zinc-blende BAs, Fe in an interstitial position (Fe_i), charge state 0, 2 unpaired spins by HSE06 (remark: from a small supercell, whose images affect the defect strongly) -> Fe–B distance to the 4 nearest B neighbors 2.10 Å, spring constant along the Fe–B axis for each of the 4 nearest B atoms 3.7 eV/Å², Fe–As distance to the 6 nearest As neighbors 2.47 Å, spring constant along the Fe–As axis for each of the 6 nearest As atoms 4.9 eV/Å²